Zn2InAl2 (I4/mmm) was studied in r2SCAN+SOC, where its formation energy equals 0.08 eV/atom. Within HSE06, tetragonal Ba4MgSn (P4/mmm, tetragonal) is found to have a formation energy of -0.28 eV/atom. Y2Co2In (Immm) was studied in HSE06 (remark: doubtful), where its formation energy equals -0.36 eV/atom. Within optB86b-vdW, Ga4PSb3 (R3m) (remark: doubtful: it includes the strain energy of another functional's geometry) is found to have a formation energy of -0.14 eV/atom. orthorhombic Ba2SrSiCl2 (Immm, orthorhombic) was studied in LDA, where its formation energy equals -1.57 eV/atom. Within PET-MAD-S 1.6+D3(BJ) (machine-learned potential), cubic LiNbIrGa (F-43m, cubic) is found to have a formation energy of -0.60 eV/atom. Within r2SCAN, tetragonal NbCoPdSi2 (I-4m2, tetragonal) is found to have a formation energy of -0.43 eV/atom. Within OFR2, GePb3C3Sn (R3m) is found to have a formation energy of 1.00 eV/atom. Within RPA@r2SCAN, tetragonal AuCu2Zn (I-4m2, tetragonal) is found to have a formation energy of -0.16 eV/atom. Ni2CuSi (I4/mmm) was studied in HSE06, where its formation energy equals -0.34 eV/atom. Within PBEsol, La2C2N4ClF (Pm) is found to have a formation energy of -1.48 eV/atom. Ga5SbAs4 (I-4) was studied in PBEsol, where its formation energy equals -0.27 eV/atom. Within LAK, triclinic Mg2SnPbPAs3 (P1, triclinic) is found to have a formation energy of -0.32 eV/atom. Fr2NaInF6 (Fm-3m) was studied in r2SCAN, where its formation energy equals -2.97 eV/atom. tetragonal ZrTi2CuO (I4/mcm, tetragonal) was studied in LDA (remark: doubtful: it includes the strain energy of another functional's geometry), where its formation energy equals -1.33 eV/atom. Pd2CuZn (P4mm) was studied in PET-MAD-S 1.6 (machine-learned potential) (remark: doubtful: it relaxed to a cell whose proportions differ from the given one's by over 8%), where its formation energy equals -0.27 eV/atom. Within r2SCAN, orthorhombic Ca2Pd4SiGeBi2 (Amm2, orthorhombic) is found to have a formation energy of -0.62 eV/atom. Within LDA, tetragonal YHfCu2 (P4/mmm, tetragonal) is found to have a formation energy of -0.16 eV/atom. Within PET-OMat-S (machine-learned potential), rhombohedral YIr2Zn (R3m, rhombohedral) is found to have a formation energy of -0.46 eV/atom. RbTlI2O6 (Pm) was studied in r2SCAN+rVV10, where its formation energy equals -0.92 eV/atom. Within LAK, rhombohedral InGa4P2As3 (R3m, rhombohedral) (remark: doubtful: it includes the strain energy of another functional's geometry) is found to have a formation energy of -0.48 eV/atom. Within MACE-MPA-0 (machine-learned potential), rhombohedral Eu4MgSe2Te3 (R3m, rhombohedral) is found to have a formation energy of -1.65 eV/atom. monoclinic AgSb3S6 (C2/m, monoclinic) was studied in r2SCAN, where its formation energy equals -0.22 eV/atom. monoclinic LaMoN3 (P21/m, monoclinic) was studied in HSE06, where its formation energy equals -0.91 eV/atom. monoclinic In4PAs3 (Pm, monoclinic) was studied in r2SCAN+D3(BJ) (remark: doubtful: it includes the strain energy of another functional's geometry), where its formation energy equals -0.36 eV/atom. orthorhombic Ti4SiCN2 (Pmm2, orthorhombic) was studied in rMS-RPBEl, where its formation energy equals -0.70 eV/atom. Ga7N2P4As (R3m) was studied in r2SCAN, where its formation energy equals -0.31 eV/atom. orthorhombic GaAl3P3N (Amm2, orthorhombic) was studied in MACE-MPA-0 (machine-learned potential), where its formation energy equals -0.55 eV/atom. GeSnSSe (R-3m) was studied in LDA (remark: doubtful: it includes the strain energy of another functional's geometry), where its formation energy equals -0.32 eV/atom. Within LDA, monoclinic PbSbO2Br (P21/m, monoclinic) is found to have a formation energy of -1.34 eV/atom. Within LDA, hexagonal CsBC (P-6m2, hexagonal) is found to have a formation energy of 0.60 eV/atom. hexagonal Ta3Ir2In3 (P-62m, hexagonal) was studied in r2SCAN, where its formation energy equals -0.26 eV/atom.